crystal; case; theory; remark; result
gaseous AlF3(py); name: trifluoro(pyridine)aluminium; binary-encounter-Bethe (BEB) theory on Hartree-Fock orbitals with an ωB97M-V threshold; not checked against measurements; "σ_max (total electron-impact ionization) 15.1 Å²; E(σ_max) for electron-impact ionization 94 eV"
a-In2O3; O atom (bonded to 4 In at 2.09 to 2.36 Å), defect-free, quenched sample 1; r²SCAN with semicore states; "such values missed their lab check; a learned potential made the glass"; ¹⁷O C_Q -2.04 MHz